Calculated properties

According to PET-MAD-S 1.6 (machine-learned potential), trigonal C1 Si7 Sn4 in P3m1 has an elastic tensor component C44 of 32.60 GPa, a ν_H of 0.350, an empirical-model Hv of 3.477 GPa, a speed of sound (longitudinal, polycrystalline) of 4.940 km s⁻¹, a shear sound speed (polycrystalline) of 2.376 km s⁻¹ and a Debye temperature Θ_D from the average sound velocity of 278.9 K.
According to MACE-MPA-0 (machine-learned potential), trigonal Cd1 F6 Rh1 in P-31c has an elastic tensor component C44 of 24.38 GPa, a ν_H of 0.275, a speed of sound (longitudinal, polycrystalline) of 3.283 km s⁻¹, a shear sound speed (polycrystalline) of 1.829 km s⁻¹ and a Debye temperature Θ_D from the average sound velocity of 246.7 K.
At the MACE-MPA-0 (machine-learned potential) level, Tl2IrBr5 in P4/mmm shows an elastic tensor component C44 of 2.22 GPa, a ν_H of 0.320, a speed of sound (longitudinal, polycrystalline) of 1.782 km s⁻¹, a shear sound speed (polycrystalline) of 0.916 km s⁻¹ and a Debye temperature Θ_D from the average sound velocity of 93.13 K.
At the DFT (r2SCAN) level, InAl4BAs6 in P3m1 shows an elastic tensor component C44 of 38.25 GPa, a ν_H of 0.269, an empirical-model Hv of 6.252 GPa, a speed of sound (longitudinal, polycrystalline) of 5.561 km s⁻¹, a shear sound speed (polycrystalline) of 3.126 km s⁻¹ and a Debye temperature Θ_D from the average sound velocity of 367.9 K.
According to PET-OMAD-S (machine-learned potential), hexagonal Al1 H1 P1 Rb1 in P6_3mc has an elastic tensor component C44 of 24.54 GPa, a ν_H of 0.245, a speed of sound (longitudinal, polycrystalline) of 5.040 km s⁻¹, a shear sound speed (polycrystalline) of 2.927 km s⁻¹ and a Debye temperature Θ_D from the average sound velocity of 349.1 K.
According to SevenNet-0 (machine-learned potential), InAlSbAs in P3m1 has an elastic tensor component C44 of 16.39 GPa, a ν_H of 0.341, an empirical-model Hv of 2.588 GPa, a speed of sound (longitudinal, polycrystalline) of 3.889 km s⁻¹, a shear sound speed (polycrystalline) of 1.910 km s⁻¹ and a Debye temperature Θ_D from the average sound velocity of 205.7 K.
According to MACE-MPA-0 (machine-learned potential), tetragonal Fe2 Nb3 W1 in P4/mmm has an elastic tensor component C44 of 49.47 GPa, a ν_H of 0.357, a speed of sound (longitudinal, polycrystalline) of 5.408 km s⁻¹, a shear sound speed (polycrystalline) of 2.552 km s⁻¹ and a Debye temperature Θ_D from the average sound velocity of 342.8 K.
At the PET-OMat-S (machine-learned potential) level, trigonal Ga2 Ir3 Ni1 in P-3m1 shows an elastic tensor component C44 of 85.09 GPa, a ν_H of 0.321, a speed of sound (longitudinal, polycrystalline) of 4.757 km s⁻¹, a shear sound speed (polycrystalline) of 2.442 km s⁻¹ and a Debye temperature Θ_D from the average sound velocity of 340.0 K.
At the DFT-PBEsol level, tetragonal Ba1 Cr1 Li2 O4 in I-42m (at the lattice parameters of Li2SrCrO4) shows an elastic tensor component C44 of 13.38 GPa, a largest atomic spin magnetic moment of 1.513 μB, a ν_H of 0.394, a speed of sound (longitudinal, polycrystalline) of 5.907 km s⁻¹, a shear sound speed (polycrystalline) of 2.468 km s⁻¹ and a Debye temperature Θ_D from the average sound velocity of 367.8 K.
At the SevenNet-0 (machine-learned potential) level, rhombohedral C1 Ga1 W2 in R-3m (remark: doubtful: it relaxed to a cell whose proportions differ from the given one's by over 8%) shows an elastic tensor component C44 of 51.31 GPa, a ν_H of 0.382, a speed of sound (longitudinal, polycrystalline) of 4.841 km s⁻¹, a shear sound speed (polycrystalline) of 2.117 km s⁻¹ and a Debye temperature Θ_D from the average sound velocity of 299.8 K.
According to PET-OMat-S (machine-learned potential), Cu3Pd3C2 in R32 has an elastic tensor component C44 of 61.73 GPa, a ν_H of 0.312, a speed of sound (longitudinal, polycrystalline) of 4.316 km s⁻¹, a shear sound speed (polycrystalline) of 2.258 km s⁻¹ and a Debye temperature Θ_D from the average sound velocity of 323.1 K.
At the MEAM (force field) level, tetragonal Co3 Mn1 Ni12 in P4/mmm shows an elastic tensor component C44 of 119.6 GPa, a ν_H of 0.300, a speed of sound (longitudinal, polycrystalline) of 5.924 km s⁻¹, a shear sound speed (polycrystalline) of 3.166 km s⁻¹ and a Debye temperature Θ_D from the average sound velocity of 472.5 K.
At the PET-OMat-S (machine-learned potential) level, MgAg2ZrSe4 in I-4 shows an elastic tensor component C44 of 13.05 GPa, a ν_H of 0.395, a speed of sound (longitudinal, polycrystalline) of 3.498 km s⁻¹, a shear sound speed (polycrystalline) of 1.455 km s⁻¹ and a Debye temperature Θ_D from the average sound velocity of 161.4 K.
At the DFT (LDA) level, LiZrRhGe in F-43m shows an elastic tensor component C44 of 102.9 GPa, a ν_H of 0.299, a speed of sound (longitudinal, polycrystalline) of 5.726 km s⁻¹, a shear sound speed (polycrystalline) of 3.066 km s⁻¹ and a Debye temperature Θ_D from the average sound velocity of 417.9 K.
According to MACE-MPA-0 (machine-learned potential), tetragonal Ag1 Cu2 I4 in P-42m has an elastic tensor component C44 of 8.94 GPa, a ν_H of 0.331, a speed of sound (longitudinal, polycrystalline) of 2.277 km s⁻¹, a shear sound speed (polycrystalline) of 1.145 km s⁻¹ and a Debye temperature Θ_D from the average sound velocity of 118.3 K.
At the PET-OMat-S (machine-learned potential) level, tetragonal Mo2 Ru2 W1 in I4mm shows an elastic tensor component C44 of 76.37 GPa, a ν_H of 0.371, a speed of sound (longitudinal, polycrystalline) of 5.106 km s⁻¹, a shear sound speed (polycrystalline) of 2.309 km s⁻¹ and a Debye temperature Θ_D from the average sound velocity of 311.7 K.
According to MACE-MPA-0 (machine-learned potential), AgCuCdSiS4 in I-4 has an elastic tensor component C44 of 25.33 GPa, a ν_H of 0.353, a speed of sound (longitudinal, polycrystalline) of 4.489 km s⁻¹, a shear sound speed (polycrystalline) of 2.141 km s⁻¹ and a Debye temperature Θ_D from the average sound velocity of 259.1 K.
According to PET-OMAD-S (machine-learned potential), tetragonal Ir2 Si2 Sr1 in I4/mmm has an elastic tensor component C44 of 87.59 GPa, a ν_H of 0.201, a speed of sound (longitudinal, polycrystalline) of 4.789 km s⁻¹, a shear sound speed (polycrystalline) of 2.928 km s⁻¹ and a Debye temperature Θ_D from the average sound velocity of 370.9 K.
At the PET-OMat-S (machine-learned potential) level, tetragonal As1 Ni9 Os2 in P4/mmm shows an elastic tensor component C44 of 81.03 GPa, a ν_H of 0.363, a speed of sound (longitudinal, polycrystalline) of 5.016 km s⁻¹, a shear sound speed (polycrystalline) of 2.329 km s⁻¹ and a Debye temperature Θ_D from the average sound velocity of 344.0 K.
According to MACE-MPA-0 (machine-learned potential), tetragonal Al1 Fe5 Mn2 in I4/mmm has an elastic tensor component C44 of 136.0 GPa, a ν_H of 0.282, a speed of sound (longitudinal, polycrystalline) of 5.613 km s⁻¹, a shear sound speed (polycrystalline) of 3.091 km s⁻¹ and a Debye temperature Θ_D from the average sound velocity of 454.7 K.
At the SevenNet-0 (machine-learned potential) level, TaW6Cu in P4/mmm shows an elastic tensor component C44 of 52.77 GPa, a ν_H of 0.428, a speed of sound (longitudinal, polycrystalline) of 4.402 km s⁻¹, a shear sound speed (polycrystalline) of 1.565 km s⁻¹ and a Debye temperature Θ_D from the average sound velocity of 210.4 K.
At the SG4 level, tetragonal Hg2 P4 Pb1 Si1 in I-4 shows an elastic tensor component C44 of 40.79 GPa, a ν_H of 0.311, a speed of sound (longitudinal, polycrystalline) of 4.036 km s⁻¹, a shear sound speed (polycrystalline) of 2.114 km s⁻¹ and a Debye temperature Θ_D from the average sound velocity of 246.0 K.
At the EAM (force field) level, tetragonal Pt1 Ta8 in I4/mmm shows an elastic tensor component C44 of 81.64 GPa, a ν_H of 0.350, a speed of sound (longitudinal, polycrystalline) of 4.035 km s⁻¹, a shear sound speed (polycrystalline) of 1.938 km s⁻¹ and a Debye temperature Θ_D from the average sound velocity of 248.0 K.
At the PET-OMat-S (machine-learned potential) level, tetragonal Cu3 Ni2 Pd2 Re1 in P4mm shows an elastic tensor component C44 of 97.59 GPa, a ν_H of 0.363, a speed of sound (longitudinal, polycrystalline) of 4.696 km s⁻¹, a shear sound speed (polycrystalline) of 2.180 km s⁻¹ and a Debye temperature Θ_D from the average sound velocity of 312.2 K.
At the MACE-MPA-0 (machine-learned potential) level, GdInSe2 in R-3m shows an elastic tensor component C44 of 19.22 GPa, a ν_H of 0.230, a speed of sound (longitudinal, polycrystalline) of 3.115 km s⁻¹, a shear sound speed (polycrystalline) of 1.845 km s⁻¹ and a Debye temperature Θ_D from the average sound velocity of 196.1 K.
According to PET-OMat-S (machine-learned potential), rhombohedral S6 Ta3 W1 in R3 has an elastic tensor component C44 of 100.7 GPa, a ν_H of 0.353, a speed of sound (longitudinal, polycrystalline) of 4.649 km s⁻¹, a shear sound speed (polycrystalline) of 2.217 km s⁻¹ and a Debye temperature Θ_D from the average sound velocity of 284.1 K.
According to SevenNet-l3i5 (machine-learned potential), monoclinic B1 Ga3 P2 Sb2 in Cm has an elastic tensor component C44 of 22.78 GPa, a ν_H of 0.310, an empirical-model Hv of 4.247 GPa, a speed of sound (longitudinal, polycrystalline) of 4.542 km s⁻¹, a shear sound speed (polycrystalline) of 2.384 km s⁻¹ and a Debye temperature Θ_D from the average sound velocity of 283.1 K.
According to SevenNet-l3i5 (machine-learned potential), rhombohedral In4 Ni1 Pd2 in R-3m has an elastic tensor component C44 of 28.84 GPa, a ν_H of 0.426, a speed of sound (longitudinal, polycrystalline) of 3.460 km s⁻¹, a shear sound speed (polycrystalline) of 1.242 km s⁻¹ and a Debye temperature Θ_D from the average sound velocity of 152.8 K.
At the DFT-PBEsol level, rhombohedral Ag3 Mn3 S8 V1 in R-3m (at the lattice parameters of Ag3Mn3VSe8) shows an elastic tensor component C44 of -36.36 GPa and a largest atomic spin magnetic moment of 3.729 μB.
According to MACE-MPA-0 (machine-learned potential), trigonal Ba1 Pd2 Sb2 Sc1 in P-3m1 has an elastic tensor component C44 of 29.25 GPa, a ν_H of 0.304, a speed of sound (longitudinal, polycrystalline) of 3.629 km s⁻¹, a shear sound speed (polycrystalline) of 1.925 km s⁻¹ and a Debye temperature Θ_D from the average sound velocity of 218.8 K.
According to PET-MAD-S 1.6 (machine-learned potential), tetragonal F7 K3 Mg2 in I4/mmm has an elastic tensor component C44 of 27.59 GPa, a ν_H of 0.257, a speed of sound (longitudinal, polycrystalline) of 6.094 km s⁻¹, a shear sound speed (polycrystalline) of 3.487 km s⁻¹ and a Debye temperature Θ_D from the average sound velocity of 481.0 K.
At the PET-MAD-S 1.6 (machine-learned potential) level, In2Al4As5Bi in P3m1 shows an elastic tensor component C44 of 25.74 GPa, a ν_H of 0.282, a speed of sound (longitudinal, polycrystalline) of 4.523 km s⁻¹, a shear sound speed (polycrystalline) of 2.493 km s⁻¹ and a Debye temperature Θ_D from the average sound velocity of 278.6 K.